PBEsol run on VCu3Zn2 [P4/mmm] finished: calculated band gap = 0.0 eV
rMS-RPBEl run on ordered Mg0.6Zn0.2Cd0.2 [Imm2], at a pressure of 2 GPa finished: calculated band gap = 0.0 eV
LDA run on LaCuAu2 [I4/mmm] finished: calculated band gap = 0.0 eV
HSE06 run on MoRh2 [P63/mmc] finished: calculated band gap = 0.0 eV; vs experiment: band gap 0 eV (ε, hexagonal, a metal, no gap)
GW (G0W0 from LDA) run on RbLiS [P4/nmm] finished: calculated band gap = 4.6 eV
HISS+SOC run on lanthanum trialuminide [R-3m] finished: calculated band gap = 0.0 eV
HSE06 run on SrAlF6 [Fm-3m], +3.6% biaxial strain in the (001) plane, other dimensions held finished: calculated band gap = 0.0 eV
evGW0@r2SCAN run on Mg2SiO4 [P-3m1], +1.5% biaxial strain in the (0001) plane, other dimensions held finished: calculated band gap = 7.9 eV; vs experiment: unstrained Mg2SiO4 (forsterite, olivine, Pnma): band gap 8.8 eV (approximate)
TASK run on Tl2NaInF6 [I4/m] finished: calculated band gap = 6.1 eV
HSE06 run on NaBeN [Cmce] finished: calculated band gap = 2.4 eV
LDA run on Li2InAlS4 [I-4] finished: calculated band gap = 2.9 eV
HSE06 run on ordered Ge0.1Si0.9 [R3m] finished: calculated band gap = 1.1 eV